{"compound": "AlC2Hf2Zr", "space_group": "P63/mmc", "method": "r²SCAN", "ρ [g/cm^3]": 8.91, "formation energy with respect to competing phases [meV/atom]": 35, "E_coh [eV per atom]": 7.08, "DOS at the Fermi level [per eV per atom]": 0.23}
{"compound": "AgCsHfSe3", "space_group": "Cmcm", "method": "r2SCAN+rVV10", "ρ [g/cm^3]": 6.63, "formation energy with respect to competing phases [meV/atom]": 46, "E_coh [eV per atom]": 4.35}
{"compound": "Mn4N5Sc", "space_group": "I4/m", "method": "r²SCAN", "ρ [g/cm^3]": 5.75, "formation energy with respect to competing phases [meV/atom]": 32, "E_coh [eV per atom]": 4.96, "DOS at the Fermi level [per eV per atom]": 0.30}
{"compound": "Hg2NTi2", "space_group": "R-3m", "method": "r²SCAN", "ρ [g/cm^3]": 10.48, "formation energy with respect to competing phases [meV/atom]": 21, "E_coh [eV per atom]": 3.91, "DOS at the Fermi level [per eV per atom]": 0.50}
{"compound": "O8Sr3V2", "space_group": "R-3m", "method": "r2SCAN+U", "ρ [g/cm^3]": 4.47, "formation energy with respect to competing phases [meV/atom]": -85}
{"compound": "ClLa3O4", "space_group": "I-4m2", "system": "nonmagnetic calculation", "method": "r²SCAN", "ρ [g/cm^3]": 5.09, "E_coh [eV per atom]": 6.63}
{"compound": "K2Nb5O8", "space_group": "P4mm", "method": "r²SCAN", "ρ [g/cm^3]": 5.41, "formation energy with respect to competing phases [meV/atom]": 65, "E_coh [eV per atom]": 6.16, "DOS at the Fermi level [per eV per atom]": 0.21}
{"compound": "MgPt4P", "space_group": "P4/mmm", "method": "r²SCAN", "ρ [g/cm^3]": 13.91, "formation energy with respect to competing phases [meV/atom]": 160, "E_coh [eV per atom]": 5.16, "DOS at the Fermi level [per eV per atom]": 0.74}